Calculated properties

| compound | case | theory | remark | result |
|---|---|---|---|---|
| reaction Rh(EtCp)(cod)* → Rh(cyclo[CCH2CH2CHCHCH2CH2CH])(EtCp)* + H* on Rh(211) precovered with 11.2 H per nm² | 1.78 nm² cell, cod: 1,5-cyclooctadiene | optB88-vdW//rev-vdW-DF2 | the same calculation in rev-vdW-DF2 missed its lab check on clean surfaces' barriers; the barrier may be too high, as the path starts above the reactants' lowest state | TS energy vs. gas-phase reactant -1.34 eV; change in transition-state energy from the clean surface, with both energies relative to the gas 1.27 eV |
| bond-breaking step MoO2Br2* → MoO2Br* + Br* on boron-precovered molybdenum (321), 16.2 B nm⁻² | 1.11 nm² of surface per periodic cell | rev-vdW-DF2 | this method missed its lab check on clean surfaces' barriers; the search may have missed a lower arrangement of the layer | TS energy vs. gas-phase reactant -3.16 eV |
| the reaction H2O* → OH* + H* on Ru(0001) precovered with 2.5 acac per nm² | 1.59 nm² cell, acac: acetylacetonate | optB88-vdW//rev-vdW-DF2 | the same calculation in rev-vdW-DF2 missed its lab check on clean surfaces' barriers; any barrier to entering the layer is left out | TS energy vs. gas-phase reactant 0.05 eV |